tetragonal AlTa4Ge [I422, tetragonal], v_Ta^{0} center, 24-atom cell by HSE -> electronic DOS in a window of about ±0.4 eV centered on the Fermi energy 0.432 states/eV per atom
tetragonal HfCo2Si2 [I4/mmm, tetragonal], Sb_Si center, 1 in 10 by r²SCAN+SOC -> electronic DOS in a window of about ±0.4 eV centered on the Fermi energy 0.525 states/eV per atom
cubic Ir6Ti2B [Fm-3m, cubic] by r²SCAN -> electronic DOS in a window of about ±0.4 eV centered on the Fermi energy 0.366 states/eV per atom
monoclinic WMoNb2B2 [Pm, monoclinic] by TM -> electronic DOS in a window of about ±0.4 eV centered on the Fermi energy 0.334 states/eV per atom
rhombohedral SnPdF6 [R-3, rhombohedral], vanadium dopant on a tin site, 1 in 4 by r²SCAN (remark: doubtful) -> electronic DOS in a window of about ±0.4 eV centered on the Fermi energy 0.088 states/eV per atom, spin polarization ratio near the Fermi energy -99.93 %, maximum atom-resolved spin moment 1.542 μ_B
orthorhombic SnGaAg4Sb2 [Pmm2, orthorhombic] by OFR2 -> electronic DOS in a window of about ±0.4 eV centered on the Fermi energy 0.352 states/eV per atom
tetragonal NiCo2Fe [P4/mmm, tetragonal], Cr_Fe center, 1 in 8 by GGA-PBEsol (remark: doubtful) -> electronic DOS in a window of about ±0.4 eV centered on the Fermi energy 1.053 states/eV per atom, spin polarization ratio near the Fermi energy -32.98 %, net magnetic moment of the simulation cell (spin only) 44.01 μ_B, maximum atom-resolved spin moment 2.588 μ_B
rhombohedral Cu3Sr [R-3m, rhombohedral], Ag_Cu center (site 1 of 2), 16.7% Ag by r²SCAN -> electronic DOS in a window of about ±0.4 eV centered on the Fermi energy 0.368 states/eV per atom
tetragonal Ga3S4 [I4_1/amd, tetragonal], Cd_Ga center (4-fold site), 1 in 12 by r²SCAN -> electronic DOS in a window of about ±0.4 eV centered on the Fermi energy 0.227 states/eV per atom
tetragonal Al8Mn4Ca [I4/mmm, tetragonal], Ni_Mn center, 12.5% Ni by GGA-PBEsol -> electronic DOS in a window of about ±0.4 eV centered on the Fermi energy 0.728 states/eV per atom, spin polarization ratio near the Fermi energy -7.14 %, net magnetic moment of the simulation cell (spin only) 12.69 μ_B, maximum atom-resolved spin moment 2.054 μ_B
cubic Pt3NaO4 [Pm-3n, cubic], N_O center, 1 in 16 by HSE -> electronic DOS in a window of about ±0.4 eV centered on the Fermi energy 0.175 states/eV per atom
monoclinic Sn2TiIn3O6 [C2/m, monoclinic] by LDA -> electronic DOS in a window of about ±0.4 eV centered on the Fermi energy 0.278 states/eV per atom, maximum atom-resolved spin moment 0.538 μ_B
monoclinic Ga5Rh6Sc [C2/m, monoclinic], Ge_Ga center (site 3 of 3), 1 in 15 by GGA-PBEsol -> electronic DOS in a window of about ±0.4 eV centered on the Fermi energy 0.433 states/eV per atom
TaCo4Al3 [I4/mmm] by HSE -> electronic DOS in a window of about ±0.4 eV centered on the Fermi energy 0.271 states/eV per atom, spin polarization ratio near the Fermi energy -16.42 %, maximum atom-resolved spin moment 1.024 μ_B
tetragonal RhIrMnTa [I-4m2, tetragonal], Mn_Rh^{0} center, 32-atom cell by r²SCAN (remark: doubtful: it relaxed to a cell whose proportions differ from the given one's by over 8%) -> electronic DOS in a window of about ±0.4 eV centered on the Fermi energy 0.524 states/eV per atom, spin polarization ratio near the Fermi energy -6.90 %, net magnetic moment of the simulation cell (spin only) 2.872 μ_B, maximum atom-resolved spin moment 4.035 μ_B
orthorhombic La4GeTe3 [Cmmm, orthorhombic], S_Te center (site 2 of 2), 1 in 12 by HSE -> electronic DOS in a window of about ±0.4 eV centered on the Fermi energy 0.351 states/eV per atom